At the r²SCAN+rVV10 level, the (011) surface of La2In3Bi3 in Pmmm shows a workfunction of 3.83 eV.

According to r²SCAN+rVV10, the (101) surface of Y3NiGe2 in Pnma has a workfunction of 3.11 eV.